DFT results

When the (001) surface of tetragonal MoO6Sn2 in P4_2/mnm (14.6-Å-thick slab) is calculated with HSE06, the ionization energy is 4.64 eV.
We ran r2SCAN on the (010) surface of orthorhombic CaPb2Te3 in Immm (16.0-Å-thick slab) and found that its ionization energy is 4.69 eV.
When the (11-20) surface of rhombohedral Ga4HgSb4Te in R3m (4.4-Å-thick slab) is calculated with r2SCAN, the ionization energy is 5.14 eV.
When the (010) surface of monoclinic Pb5SSe2Te2 in C2/m (8.8-Å-thick slab) is calculated with HSE06, the ionization energy is 4.98 eV.